Calculated properties

At the TASK on r2SCAN geometries level, F-43m GaAs containing 6.9×10²⁰ cm⁻³ of Hf_Ga defects (3.12% of Ga sites) (neutral dopants on a regular lattice, r2SCAN cell of the dopant-free crystal, SOC off) (remark: not checked against measurements) shows a mean energy of the majority-spin Hf d level in the conduction band (above the valence band edge) of 2.67 eV, a bottom of the majority-spin Hf d level in the conduction band (above the valence band edge) of 2.32 eV, a top of the majority-spin Hf d level in the conduction band (above the valence band edge) of 2.83 eV, a filling of the majority-spin Hf d level in the conduction band of 0.0 % and a share on Hf of the majority-spin Hf d level in the conduction band of 29 %. According to rev-vdW-DF2, the band of the antisymmetric stretch of H bonded to B and Ge (mixed with the symmetric stretch of H bonded to B and Ge; one mode per cell) at the reacting site after the step B2H6(g) → BH3* + BH3(g) (at the two atoms of one dimer (bare Ge and bare Ge)) on otherwise H-covered Ge(001)-2×1 (2.6 nm² cell) (remark: not checked against measurements; the product may have lower forms) has an infrared intensity (per cell, field normal to the surface) of 5.1 km/mol. At the r²SCAN level, the (10-11) LiTaO<sub>3</sub> surface in No. 161 (LiNbO<sub>3</sub>-structured slab, 16.9 Å thick, cut with steps, 5.47 by 9.09 Å periodic cell, inter-axis angle 86°, on one of the two faces, the Li atom 0.61 Å below the topmost atom) (remark: may depend on the slab's thickness; the slab may have begun to change phase, so it may depend on the thickness) shows a Bader charge of 0.90 e and a shortest Li-O distance of 1.869 Å. According to rev-vdW-DF2//r2SCAN+rVV10, the reaction O-AlH2(NMe3)* + H2O → O-AlH(OH)(NMe3)* + H2 (co-reactant's ligand exchange; following O-H* + AlH3(NMe3) → O-AlH2(NMe3)* + H2; the grafted Al is bonded to one O and one OH of the surface) on hydroxylated Al<sub>2</sub>O<sub>3</sub>(0001) of the α phase, with 15.3 bridging OH groups per nm² (simulation cell of area 1.37 nm²) (remark: not checked against measurements) has an adsorption energy before reaction (negative if bound) of -0.64 eV, a reaction energy (from the separated reactants to the separated products) of -1.21 eV, a reaction energy (from the separated reactants to the separated products, at the best site found) of -1.31 eV, a reaction energy (from the separated reactants to the adsorbed products, before desorption) of -1.31 eV and a desorption energy of the gaseous product of 0.10 eV. According to r2SCAN + T-matrix and Boltzmann transport, interstitial Al in 4H-SiC in P63mc (4H polytype, charge +1, no free-carrier scattering, 1e20 defects/cm³, averaged over directions) (remark: this method missed its lab check on dopants that give free carriers; the defect's scattering is probably a little low) has a lattice thermal conductivity at 200 K of 368 W/(m K), a lattice thermal conductivity at 400 K of 146 W/(m K) and a lattice thermal conductivity at 600 K of 97.8 W/(m K). At the r2SCAN molecular dynamics level, the recoil ejection of O from the surface of initially bare Ru(10-10), then modified (added O: 6.5 per nm²) (kick along the outward normal to the O atom, which has 3 O-Ru bonds to the surface and is outermost, 0.92 nm² cell at 0 K, one trajectory after a recoil of 6.101 eV) shows a kinetic energy of the O along the normal (at 6.56 fs) of 4.53 eV, a kinetic energy of the O along the normal (at 14.88 fs) of 2.36 eV, a kinetic energy of the O along the normal (at 25.95 fs) of 1.26 eV, a kinetic energy of the O along the normal (at 39.97 fs) of 0.65 eV and a kinetic energy of the O along the normal (at 62.83 fs) of 0.31 eV. At the r²SCAN level, a Zn atom (bonded to 4 O at 1.89 to 2.09 Å) in amorphous Ga-Zn-O with Ga:Zn = 1:2 (quenched sample no. 5, free of defects) (remark: such values missed their lab check; a learned potential made the glass) shows a quadrupole coupling C_Q of ⁶⁷Zn of 24.9 MHz and a field-gradient asymmetry η of 0.57. At the HISS level, a •N≡Si2Ga dangling bond with an added F, near the interface of Si<sub>3</sub>N<sub>4</sub> on polar-face Al<sub>0.25</sub>Ga<sub>0.75</sub>N (1.4 Å inside a-Si<sub>3</sub>N<sub>4</sub>, from interface 1, the metal face (0001) of Al<sub>0.25</sub>Ga<sub>0.75</sub>N against Si<sub>3</sub>N<sub>4</sub>) (remark: one site in one model; a metastable level in HSE06; a lower structure may be missing; a nearby site is lower; a lower state of another sort isn't counted; the carrier is trapped on other atoms nearby; the same calculation in HSE06 missed its lab check) shows a transition level above valence band of Al0.25Ga0.75N (+1/0) of 1.00 eV. At the LAK on r2SCAN geometries level, an In atom (bonded to 5 O; 3.61 Å from the defect) at interstitial H (charge +1; as a hydroxyl; nearest metals Ga at 2.4 Å, Zn at 2.4 Å, Zn at 2.7 Å, In at 3.0 Å and In at 3.2 Å) in amorphous In-Ga-Zn oxide (In:Ga:Zn = 3:1:1) (remark: such values missed their lab check, which had only other elements; a learned potential made the glass) shows a quadrupole coupling C_Q of ¹¹⁵In of -323 MHz. According to DD-RSH-CAM, Bi<sub>Y</sub> in Y<sub>3</sub>Al<sub>5</sub>O<sub>12</sub> garnet has a distance from the Bi atom to its nearest neighbour, O (charge +2) of 2.15 Å, a displacement of the Bi atom from the lattice site (charge +2) of 0.00 Å, a distance from the Bi atom to its nearest neighbour, O (charge +1) of 2.25 Å, a displacement of the Bi atom from the lattice site (charge +1) of 0.00 Å, a distance from the Bi atom to its nearest neighbour, O (charge 0) of 2.37 Å and a displacement of the Bi atom from the lattice site (charge 0) of 0.00 Å. At the r2SCAN+rVV10 level, one Pb atom on free-standing monolayer 1H-MoS2 with O in place of both S atoms of one column (where it lands) (remark: this method missed its lab check) shows a distance from the sheet's mid-plane of 3.50 Å. At the rev-vdW-DF2 level, the reaction Ta((CH3)3CN)(N(CH3)2)2(NH2)* → Ta((CH3)3CN)(N(CH3)2)(NH2)* + N(CH3)2* on N-terminated ε-TaN(10-11) shows a Ta-N distance in the transition state (breaking bond) of 3.76 Å, a magnitude of the transition state's imaginary frequency (rigid slab) of 65 cm-1, a net Bader charge on the adsorbate in the transition state of -0.76 e and a zero-point correction to the forward barrier of -0.09 eV. According to ωB97M-V//ωB97X-D3(BJ), the gas-phase dissociation NbO(OH)(OiPr)2⁺ → Nb(OH)(OiPr)2⁺ + O (remark: not checked against measurements) has a dissociation energy at 0 K of 4.00 eV. According to r2SCAN molecular dynamics, one impact of a neutral 35 eV Ar atom on fluorinated monoclinic HfO<sub>2</sub>(-111) surface with 18.3 F atoms per nm² (perpendicular impact 0.1 Å from the topmost atom (F), trajectory 0.08 Å from F at +1.8 Å relative to the top and 0.69 Å from Hf at the top, substrate T = 0 K) (remark: not checked against measurements; one trajectory, not a mean) has an exit angle of the F ejected from the front (from the normal) of 44 degrees, an exit angle of the reflected Ar (from the normal) of 43 degrees and a scattering angle of the reflected Ar (from its incident direction) of 137 degrees. According to RPBE//rev-vdW-DF2, the reaction Ir(cod)(Cp)* + O* → Ir(Cp)* + cyclo[CH(O)CH2CH2CHCHCH2CH2CH]* on Ir(100) (cod: 1,5-cyclooctadiene) (remark: this method puts whole depositions too far uphill) has a reaction energy (each species adsorbed separately) of -1.86 eV. According to PBEsol on r2SCAN geometries, vanadium diffusion via vacancies in CuAl<sub>2</sub> in No. 140 (at an Al lattice site with a paired Al vacancy, rich limits bounded by the pure elements or by spontaneously forming vacancies, no competing compounds included) (remark: the same calculation in r2SCAN missed its lab check; an upper bound; diffusion in real samples may be far faster) has an activation energy of diffusion with equilibrium vacancies (Cu-rich) of 1.93 eV and an activation energy of diffusion with equilibrium vacancies (Al-rich) of 2.19 eV. At the level of a mean-field microkinetic model on r2SCAN+rVV10//rev-vdW-DF2 (worse than guessing on published processes), the thermal ALD cycle Rh(CH<sub>2</sub>CHCH<sub>2</sub>)<sub>3</sub> → purge → Al(C<sub>2</sub>H<sub>5</sub>)<sub>3</sub> → purge for RhAl on the Al/Rh-terminated (110) surface of RhAl (doses: 10 Pa for 2 s then 100 Pa for 10 s, with 5 s purges) (remark: this model missed its lab check; the model has no sink for the precursor's carbon, so any that stays limits growth; the cycles deposit an excess of the co-reactant's metal, with solid C favoured; the co-reactant alone keeps depositing its own metal; not yet steady) shows a net Al growth per cycle (400 °C) of 5.2 atoms/nm². At the HISS level, a Ga vacancy near the interface of SiO2 on GaN(1-100) (6.2 Å into the GaN from interface 2, at a site bonded to 4 N) (remark: one site in one model; a metastable level in HSE06; the defect moves or rebonds away from this site; a broken-symmetry spin state; the same calculation in HSE06 missed its lab check) shows a transition level above valence band of GaN (+2/+1) of 0.68 eV. At the LAK ΔSCF on r2SCAN geometries level, an In atom (neighbours O at 2.12, 2.18, 2.19, 2.24 and 2.37 Å; H at 1.79 Å; nearest metal In at 3.20 Å; 1.79 Å from the defect) at an O vacancy holding one H (charge -1; as H on metal; the missing O was bonded to 2 In and 1 Ga; nearest metals Ga at 1.6 Å, In at 1.9 Å, In at 2.4 Å, In at 3.1 Å and Ga at 3.1 Å) in amorphous In-Ga oxide (In:Ga = 2:1) (remark: not checked against measurements; a learned potential made the glass; metals trap two of the electrons, and in HSE06 such forms are almost never as stable as charge +1; without the cell's charged background, about 0.2 eV higher per unit of positive charge) shows a core-level In 3d binding-energy shift (relative to its element's mean in the defect-free film) of -0.09 eV. At the r2SCAN molecular dynamics level, one impact of a neutral 50 eV Ar atom on bare MgO(100) (incident along the normal, aimed at a point 0.1 Å from the highest atom, which is O, on a line that passes 0.09 Å from O at the top and 0.10 Å from Mg 2.1 Å below the top, slab at 0 K, depths below the host's highest atom, negative above it) (remark: one trajectory, not a mean) shows a kinetic energy of the slab (at 50.7 fs) of 19.57 eV, a kinetic energy of the slab (at 110.6 fs) of 14.16 eV, a kinetic energy of the slab (at 141.2 fs) of 13.22 eV, a kinetic energy of the slab (at 168.6 fs) of 13.03 eV, a kinetic energy of the slab (at 196.1 fs) of 19.32 eV and a kinetic energy of the slab (at 237.7 fs) of 12.63 eV. According to HSE06 ΔSCF, a Si atom (bonded to 1 H at 1.48 Å and 3 C at 1.88 Å; bonded to the added H; 0.8 Å into the 4H-SiC from the interface at the Si face (0001) of 4H-SiC) at an O vacancy with added 2 H (charge +2; 1.3 Å into the amorphous SiO2 from the interface at the Si face (0001) of 4H-SiC) in a stack of nitrided SiO2 on the polar faces of 4H-SiC (remark: atoms' shifts narrowly missed their lab check; one small model of the interface; the frozen core made Si's shifts 12% too large in test molecules) has a core-level Si 2p binding-energy shift (relative to the same atom without the defect) of 0.37 eV. At the r²SCAN level, fluorine hopping between interstitial positions in TaB<sub>2</sub> in No. 191 (F in 2-fold B coordination at the rate-determining saddle point for three-dimensional diffusion) (remark: the real crystal is probably full of vacancies, unlike this ideal one; rough, from a coarse k-mesh) shows a relaxation volume of 16.4 Å³. At the rev-vdW-DF2 level, an ordered monolayer of the alkyne C8H6 (R-C≡CH → RCC* + ½ H2, R = phenyl) on bare Al(111) (4.15 molecules per nm², 2 per cell) (remark: this kind of calculation missed its lab check; such changes were mostly too negative; a thicker slab binds a little more weakly) shows a change in work function on coating of -0.82 eV. At the r2SCAN+rVV10 level, the reaction Sc(CF3COO)* + F* + CF3COOH(g) → Sc(CF3COO)2* + HF(g) at a top Sc atom (originally bonded to 5 F) on ScF<sub>3</sub>(100) (5-fold-coordinated site) (cell area 1.62 nm²) (remark: not checked against measurements; a state may be metastable; includes a rearrangement of the surface) shows a reaction energy of the ligand's uptake of -0.19 eV. According to r²SCAN, a Zn atom (neighbours O at 1.85, 1.93, 1.95 and 2.00 Å; nearest metal Zn at 2.82 Å; 5.89 Å from the defect) at an O vacancy holding one H (charge 0; as H on metal; the missing O was bonded to 1 Ga and 3 Zn; nearest metals Zn at 1.5 Å, Ga at 2.0 Å, Zn at 2.5 Å, Ga at 3.1 Å and Zn at 3.1 Å) in amorphous InGaZnO_x (In/Ga/Zn molar ratio 1/3/6) (remark: a learned potential made the glass; this form is never the stable one in HSE06) has a net s spin on the atom (in its PAW sphere) of 0.002 electrons, a net p spin on the atom (in its PAW sphere) of 0.003 electrons and a net d spin on the atom (in its PAW sphere) of 0.002 electrons. According to r2SCAN with half a core hole, an O atom (neighbours Ga at 1.90 Å (which has 6 O), Ga at 2.00 Å (6 O), In at 2.14 Å (5 O)) in amorphous InGaZnO_x (In/Ga/Zn molar ratio 1/4/1) (melt-quench model no. 2, without defects, 1 eV smearing, energy calibration from the experimental ZnO peak position) (remark: such values missed their lab check; a learned potential made the glass) has an onset of the O K-edge absorption (where the cross-section reaches 0.25 Mb) of 531.84 eV, a centroid of the O K-edge absorption (over 528 to 548 eV) of 539.22 eV, a peak energy of the O K-edge absorption (1st of 3 peaks) of 535.1 eV, a peak energy of the O K-edge absorption (2nd of 3 peaks) of 540.2 eV and a peak energy of the O K-edge absorption (3rd of 3 peaks) of 544.6 eV. According to r²SCAN, an O atom (bonded to 1 Ga and 2 Zn; 2.83 Å from the defect) at interstitial H (charge +1; as a hydroxyl; nearest metals Zn at 2.4 Å, In at 2.5 Å, Zn at 2.7 Å, In at 2.8 Å and Ga at 2.8 Å) in amorphous In-Ga-Zn oxide (In:Ga:Zn = 3:1:2) (remark: not checked against measurements; a learned potential made the glass; without the cell's charged background, about 0.2 eV higher per unit of positive charge; with the core hole its sign may differ) has an initial-state O 1s binding-energy shift (relative to its element's mean in the defect-free film) of -0.16 eV and an initial-state O 1s binding-energy shift (relative to the same atom without the defect) of 0.10 eV. At the rev-vdW-DF2 level, an ordered monolayer of the carboxylic acid C7HF5O2 (R-COOH → RCOO* + H*, R = pentafluorophenyl, H* on a surface anion) on pristine m-ZrO<sub>2</sub>(-111) (remark: not checked against measurements; a small difference, which magnifies errors) shows a reaction energy per added molecule (on going from 2.25 to 3.38 per nm², negative if favourable) of -2.6 eV. At the G0W0@ωB97X-D3(BJ)//ωB97X-D3(BJ) level, gaseous V(OH)(OEt)3 (name: triethoxo(hydroxo)vanadium) (remark: not checked against measurements) shows a binding energy of occupied level 7 (counted from the highest, with levels of like energy grouped) of 12.2 eV, a binding energy of occupied level 8 (counted from the highest, with levels of like energy grouped) of 13.4 eV, a binding energy of occupied level 9 (counted from the highest, with levels of like energy grouped) of 13.7 eV, a binding energy of occupied level 10 (counted from the highest, with levels of like energy grouped) of 14.2 eV, a binding energy of occupied level 11 (counted from the highest, with levels of like energy grouped) of 14.5 eV and a binding energy of occupied level 12 (counted from the highest, with levels of like energy grouped) of 15.6 eV. According to PBEsol on r2SCAN geometries, Re<sub>Pd</sub> in Pd<sub>2</sub>Si in No. 189 (most favorable crystallographically distinct site) (remark: not checked against measurements) has a solution energy (against bulk Re and bulk Pd) of 2.43 eV. According to HSE06-D3(BJ)//r2SCAN+rVV10 with a ωB97M-V cluster correction, the reaction O-Si(OEt)3* + H2O2 → O-Si(OEt)2(OOH)* + EtOH (co-reactant's ligand exchange; following O-H* + Si(OEt)4 → O-Si(OEt)3* + EtOH; the grafted Si is bonded to one O of the surface) on SiO<sub>2</sub>(101) (α-cristobalite, 4.9 single silanols/nm²) (simulation cell of area 1.63 nm²) (remark: not checked against measurements) has an adsorption energy before reaction (negative if bound) of -0.64 eV, a reaction energy (from the separated reactants to the separated products) of 0.47 eV, a reaction energy (from the separated reactants to the adsorbed products, before desorption) of -0.36 eV and a desorption energy of the gaseous product of 0.82 eV. At the PBEsol on r2SCAN+rVV10 geometries level, a polar Pca2_1 ZrO<sub>2</sub>(111) slab between the (0001) faces of two ruthenium electrodes shorted together (6 cation planes thick, hcp Ru strained to fit the film, abrupt single-domain model, polarization counted from cubic fluorite, with 1 O added for each outermost cation at its top interface, polarized away from the top interface) (remark: not checked against measurements; includes any change in the interface's reconstruction) shows an energy change from the stoichiometric interface (relative to O2 at 0 K, uncorrected) of -2.25 eV per O added.